YPtAlO5 (yttrium platinum aluminum oxide) (Pbam) was studied in TASK, where its theoretical excess of the least direct gap over the band gap in TASK equals 0.00 eV. ordered LiGa0.5Al0.5O2 (Imma) was studied in TASK, where its theoretical excess of the least direct gap over the band gap in TASK equals 0.10 eV. YAP (AlO3Y) was studied in TASK, where its theoretical excess of the least direct gap over the band gap in TASK equals 0.00 eV. LiCuAl2O4 (P-3m1) was studied in TASK, where its theoretical excess of the least direct gap over the band gap in TASK equals 0.18 eV. AlBaKMoO6 (F-43m) was studied in TASK, where its theoretical excess of the least direct gap over the band gap in TASK equals 0.05 eV. Within TASK, CuAl2TaN4 (P-3m1) is found to have a theoretical excess of the least direct gap over the band gap in TASK of 0.16 eV. MgSc2Ga2O7 (magnesium scandium gallium oxide) (Pm) was studied in TASK, where its theoretical excess of the least direct gap over the band gap in TASK equals 0.00 eV. Within TASK, Ba3ZnO4 (barium zinc oxide) (R-3c) is found to have a theoretical excess of the least direct gap over the band gap in TASK of 0.08 eV. AlO3Tm perovskite was studied in TASK (remark: 4f levels left out), where its theoretical excess of the least direct gap over the band gap in TASK equals 0.10 eV. Al3Ir8Li3Sn5Ta8 (R3m) was studied in TASK, where its theoretical excess of the least direct gap over the band gap in TASK equals 0.00 eV. CaAl4O7 (C2/c) was studied in TASK, where its theoretical excess of the least direct gap over the band gap in TASK equals 0.00 eV. Within TASK, BeSnF4 (Pnma) is found to have a theoretical excess of the least direct gap over the band gap in TASK of 0.00 eV. Within TASK, half-Heusler BeLiN is found to have a theoretical excess of the least direct gap over the band gap in TASK of 2.62 eV. Al2Ca4O11Si2 (C2) was studied in TASK, where its theoretical excess of the least direct gap over the band gap in TASK equals 0.01 eV. Within TASK, CdSnF6 (cadmium tin fluoride) (Pn-3) is found to have a theoretical excess of the least direct gap over the band gap in TASK of 0.00 eV. Within TASK, CaO6TeTi (P21/c) is found to have a theoretical excess of the least direct gap over the band gap in TASK of 0.00 eV.